DFT results

1. tetragonal Mo2Ag2NiAl3 [P4mm, tetragonal]: r2SCAN volume 15.0 Å³ per atom